| compound | system | method | remark | result |
|---|---|---|---|---|
| free-standing (001) slab of antipolar orthorhombic (Pbca) HfO2 with 6 cation layers | indices for (a, b, c) = (10.0, 5.2, 5.0) Å, 2 HF(ads) per 52 Å² on each side | r2SCAN+rVV10 | not checked against measurements | mean cation Bader charge QB in cation layer 1 from the surface, averaged over the upper and lower faces 2.65 e; mean cation Bader charge QB in cation layer 2 from the surface, averaged over the upper and lower faces 2.65 e; mean cation Bader charge QB in cation layer 3 from the surface, averaged over the upper and lower faces 2.66 e |
| t-Hf0.5Zr0.5O2 (100) slab in vacuum (P42/nmc, 8 cation layers) | 3.6 x 3.6 x 5.2 Å reference cell for hkl, interleaved Hf and Zr planes, top and bottom surfaces each with 2 H2O adsorbed per 37 Å² cell | r2SCAN+rVV10 | not checked against measurements | mean cation Bader charge QB in cation layer 1 from the surface, averaged over the upper and lower faces 2.65 e; mean cation Bader charge QB in cation layer 2 from the surface, averaged over the upper and lower faces 2.68 e; mean cation Bader charge QB in cation layer 3 from the surface, averaged over the upper and lower faces 2.67 e; mean cation Bader charge QB in cation layer 4 from the surface, averaged over the upper and lower faces 2.68 e |